First-principles data

Task: estimate the r²SCAN result for 4H-SiC (P63mc) with Ga on 1.56% of the Si sites (7.6×10²⁰ cm⁻³) (periodic array of neutral dopants, site beside 4 C (hexagonal), at the undoped r2SCAN lattice, site symmetry 3m, no spin-orbit coupling) (remark: the same calculation in HSE06 missed its lab check; another form is close in energy, and other methods may prefer it).
Answer: hole conductivity effective mass 1.18 m_e and unscreened plasma energy ħω_p 0.939 eV

Task: estimate the r2SCAN+rVV10 result for B-substituted GaN in the layered hexagonal phase, kept flat, with B at 16.7% cation-site occupancy (stress-free, Ga40B8N48 SQS supercell, one configuration).
Answer: Ga effective coordination number 3.3, average bond distance of Ga to its bonded neighbors 1.897 Å, B effective coordination number 2.9, average bond distance of B to its bonded neighbors 1.503 Å, N effective coordination number 2.5 and average bond distance of N to its bonded neighbors 1.735 Å

Q: What does r2SCAN+rVV10 give for an Al atom (bonded to 3 C, and to 3 Ru of the surface) of intact adsorbed AlMe3 on pristine Ru(0001) (adsorbed at an areal density of 0.99/nm²) (remark: at best metastable, as a reacted form is lower)?
A: The shortest Al–C bond is 2.01 Å, the Al-C bond length (max) is 2.11 Å, the shortest Al–Ru bond length to the surface is 2.47 Å, the longest Al–Ru bond length to the surface is 2.51 Å and the z − z(top heavy atom of the adsorbate-free surface) is 1.9 Å.

Q: What does r2SCAN molecular dynamics give for the recoil ejection of O from the surface of clean monoclinic HfO2(-111) surface (O atom 0.46 Å below the topmost atom, with 3 O-Hf bonds to the surface, 10.77 eV recoil along the outward surface normal, 1.31 nm² cell, 0 K, single trajectory)?
A: The upward displacement of the O atom at 4.81 fs is 0.54 Å, the upward displacement of the O atom at 10.15 fs is 1.07 Å, the upward displacement of the O atom at 15.52 fs is 1.51 Å, the upward displacement of the O atom at 23.76 fs is 2.04 Å, the upward displacement of the O atom at 33.86 fs is 2.57 Å and the upward displacement of the O atom at 43.55 fs is 3.00 Å.

Task: estimate the r2SCAN+rVV10 result for the etch step CCl4(g) → CCl (on 2 Si and 1 Ti) + Cl (on 1 Si and 1 Ti) + 2 Cl (each on 1 Ti) (CCl4 breaking its C-Cl bond) on bare C54-TiSi2(001) (1.57 nm² surface cell) (remark: not checked against measurements; no saddle was found; the surface is metastable, as it has a lower form).
Answer: activation energy from the initial state 0.00 eV

Task: estimate the r2SCAN-D4/SMD//B3LYP-D4 result for Si-N bond breaking by aqueous NH4⁺/HF2⁻ etchant in the Si nitride model cluster Si(OH)3-NH2 (3 additional explicit water molecules, 1 M preassociated etchant, associative pathway) (remark: this method missed its lab check).
Answer: Gibbs energy change ΔG for forming the prereaction complex from the separated reactants at 25 °C -11.6 kJ/mol, Gibbs free energy of the first transition state (Si-F bond formation) relative to the separated reactants at 25 °C 8.4 kJ/mol, free energy ΔG of the reaction intermediate referenced to infinitely separated reactants (adduct, 25 °C) -41.7 kJ/mol, G_rel(TS2) at 25 °C (Si–N bond rupture, isolated reactants = 0) -25.7 kJ/mol and G(product complex) − G(separated reactants) at 25 °C -56.5 kJ/mol

Q: What does ωB97M-V//ωB97X-D3(BJ) give for the gas-phase dissociative ionization e⁻ + ZrF4(SMe2) → ZrF3(SMe2) + F⁺ + 2 e⁻ (remark: not checked against measurements)?
A: The thermochemical onset at 0 K is 24.17 eV.

Q: What does r2SCAN+rVV10 give for one H2O molecule in La2O3 in the amorphous state (most stable site in a single supercell, center 2.51 Å from the nearest unperturbed host atom, shortest guest–host distance d(H–O) = 1.54 Å, static) (remark: a learned potential made the glass; for the intact gas, which may also react with the glass)?
A: The rigid-host harmonic ω_max of the guest is 2590 cm^-1, the harmonic wavenumber ν̃ of the 2nd highest guest mode in a rigid glass matrix is 2370 cm^-1, the ω_harm of the guest (3rd highest mode, fixed host) is 1660 cm^-1, the 4th largest harmonic wavenumber of the guest species with the host immobilized is 1240 cm^-1, the 5th largest harmonic wavenumber of the guest species with the host immobilized is 1090 cm^-1 and the 6th largest harmonic wavenumber of the guest species with the host immobilized is 880 cm^-1.

Q: What does r2SCAN + T-matrix and Boltzmann transport give for the Hf_{Ga} defect in wurtzite gallium(III) nitride (charge state +1, free-carrier scattering neglected, directionally averaged) (remark: this method missed its lab check on dopants that give free carriers; the defect's scattering is probably a little low)?
A: The phonon thermal conductivity at room temperature and a defect density of 1 × 10¹⁷ cm⁻³ is 240 W m⁻¹ K⁻¹, the κph (T = 300 K, n_def = 1 × 10¹⁸ cm⁻³) is 234 W m⁻¹ K⁻¹, the κL at room temperature with 1 × 10¹⁹ defects/cm³ is 198 W m⁻¹ K⁻¹, the phonon thermal conductivity at room temperature and a defect density of 1 × 10²⁰ cm⁻³ is 106 W m⁻¹ K⁻¹ and the lattice part of the thermal conductivity at room temperature with 1 × 10²¹ defects per cm³ is 34.1 W m⁻¹ K⁻¹.

Task: estimate the HSE06 + Boltzmann transport with a constant mean free path result for Ca5Pd6Ge6 [Im-3m, #229] (r2SCAN-relaxed structure) (remark: not checked against measurements).
Answer: relative resistivity change in a transverse magnetic field (orbital effect, averaged over three axes, B times mean free path of 100 T nm) 2.5 %, relative resistivity change in a transverse magnetic field (orbital effect, averaged over three axes, B times mean free path of 1000 T nm) 57 %, orbital Δρ/ρ (B ∥ I, three-axis average, Bℓ = 100 T nm) 1.3 % and orbital Δρ/ρ (B ∥ I, three-axis average, Bℓ = 1000 T nm) 14 %

Task: estimate the ωB97M-V//ωB97X-D3(BJ) result for gaseous Rh(EtCp)2 (name: bis(ethylcyclopentadienyl)rhodium) (remark: not checked against measurements; a ground state's spin is unsure).
Answer: AEA 0.28 eV and vertical detachment energy (VDE) of the anion 0.97 eV

Task: estimate the transition-state theory on optB88-vdW//r2SCAN+rVV10 result for the reaction Mo(MeCp)(CO)2(NO) → Mo(MeCp)(CO)(NO)* + CO (Mo(MeCp)(CO)2(NO) = dicarbonyl(methylcyclopentadienyl)(nitrosyl)molybdenum) on methylated a-SiO2 (SiOCH model) with 2.8 Si-CH3 and 1.4 OH per nm² (1.45 nm² surface unit cell, gas-phase pressure of 10 Pa) (remark: r2SCAN+rVV10 missed its lab check on sticking probabilities; from a constrained structure, not a true saddle; one patch of a glass that a learned potential made; the slab may have a lower form; with estimated vibrations).
Answer: log10[k(250 °C)/s⁻¹] for the adsorbed precursor state reacting -4.0